DFT results

compound  symmetry  system  functional  result
GaAlP2 (gallium aluminum phosphide)  R3m  +4.5% (0001) biaxial strain, out-of-plane dimension fixed  GFN1-xTB (tight binding)  energy relative to the unstrained cell 42.06 meV/atom; mean in-plane stress, positive in tension 6.114 GPa
MgTe  F-43m  -  AM05  hole mass (harmonic mean over directions) 0.419 m_e